First-principles data

formula & symmetry & case & method & remark & result \\
\hline
amorphous oxide with a metal composition of In:Ga:Zn = 1:2:1 & - & O atom (bonded to 3 Ga; 3.78 Å from the defect) at an O vacancy holding one H (charge -1; as H on metal; the missing O was bonded to 2 In and 1 Ga; nearest metals Ga at 1.6 Å, In at 1.9 Å, In at 2.3 Å, In at 3.2 Å and Zn at 3.3 Å) & DFT (r2SCAN) & such values missed their lab check; a learned potential made the glass; metals trap two of the electrons, and in HSE06 such forms are almost never as stable as charge +1 & quadrupole coupling C_Q of ¹⁷O 5.93 MHz; field-gradient asymmetry η 0.28 \\
polar orthorhombic (Pca21) HfO2 with Zr on 75% of the cation sites & - & stress-free, one quasi-random Zr24Hf8O64 cell & r2SCAN+rVV10 & - & volume per cation site 33.69 Å³; mean polar displacement of the anions from their fluorite sites 0.289 Å \\
Ru_Co defect 0.9 Å beneath the Co/Si-terminated (100) surface of CoSi & - & - & RPBE on rescaled rev-vdW-DF2 geometries & the same calculation in rev-vdW-DF2 missed its lab check on pure metals; the clean slab may be magnetic & substitution energy (Ru taken from solid Ru, Co returned to ferromagnetic solid Co) -0.12 eV \\
gas-phase dissociative ionization e⁻ + SiMe2(NH2) → SiMe2⁺ + NH2 + 2 e⁻ & - & - & B2GP-PLYP-D3(BJ)//ωB97X-D3(BJ) & not checked against measurements & thermochemical threshold energy at 0 K 11.11 eV \\
Si₂N₂O in non-crystalline form & - & reaction Si-O + HBr → Si-Br + H-O of one molecule with one Si-O bond, for one representative 1.64 Å Si–O bond, attacked Si coordinated by 1 O and 3 N, leaving O by 2 Si, Si–O–Si angle 126° & r2SCAN+rVV10 & a learned potential made the glass; other bonds change too & zero-point correction to the reaction energy (from the free gas and the empty glass) 0.16 eV \\
wurtzite gallium nitride & P6₃mc & molybdenum dopant on a gallium site (Mo_Ga), spin state with total moment 1 μB for defect charge +2 and 2 μB for defect charge +1 & DD-r2SCAN + one-dimensional multiphonon theory with HSE06 coupling & other routes probably dominate; such values missed their lab check badly, and real capture can be far faster & direct multiphonon capture cross-section at 300 K (electron capture at charge +2) 5.3e-23 cm² \\
W_4 on TiN(111) whose next N layer is fully replaced by NH & - & best structure from the search, no reaction with the substrate & r2SCAN+rVV10 & this method missed its lab check; a larger cell may hold a lower, longer shape; rests on an intact structure that is metastable against reacting with the surface; an idealized termination & binding energy per atom against isolated adatoms (positive if bound) 1.17 eV; energy to detach one atom as an isolated adatom 2.54 eV; energy per atom relative to the bulk metal 3.07 eV; binding energy per atom against free atoms (positive if bound) 5.28 eV; energy to split into adsorbed clusters of 2 and 2 atoms 3.02 eV \\
Ag on Pd's site beside a vacancy of Se in free-standing monolayer PdSe2 (pentagonal) & - & - & hybrid DFT (HSE06) & a charge is only barely stable & most stable charge with Fermi level in mid gap 0.00 e; highest stable charge 1 e; lowest stable charge -1 e \\
gaseous InF2(NH2) & - & name: amidodifluoroindium & ωB97M-V//ωB97X-D3(BJ) & - & change in the cation's energy on relaxing from the neutral's geometry -0.94 eV; change in the anion's energy on relaxing from the neutral's geometry -1.05 eV \\
the gas-phase reaction Pd(acac)2 + HF → PdF(acac) + Hacac & - & acac: acetylacetonato & ωB97M-V//PBE0-D3(BJ) & not checked against measurements; the saddle lies below the separated products; the barrier from the reactants' complex may be much higher & activation enthalpy at 298 K (one step, from separated reactants) 61.8 kJ/mol; Gibbs energy of activation at 298 K and 1 bar (one step, from separated reactants) 99 kJ/mol; Gibbs energy of activation at 500 K and 1 bar (one step, from separated reactants) 126 kJ/mol; Gibbs energy of activation at 700 K and 1 bar (one step, from separated reactants) 154 kJ/mol \\
dissociative attachment of a free electron to SiCl₂BrI (gas phase, products SiCl₂I⁻ and Br) & - & - & ωB97M-V//ωB97X-D3(BJ) & not checked against measurements & thermochemical threshold energy at 0 K 0.62 eV \\
Ti–Mn pair (neutral atoms, isolated) & - & lowest state found, E(AB) − E(A) − E(B) & scalar-relativistic PBE0 & not checked against measurements & interaction energy (0.2 Å apart) 10290.1 eV; interaction energy (0.25 Å apart) 6354.4 eV; interaction energy (0.3 Å apart) 4072.0 eV; interaction energy (0.35 Å apart) 2724.0 eV; interaction energy (0.4 Å apart) 1903.9 eV; interaction energy (0.45 Å apart) 1384.7 eV \\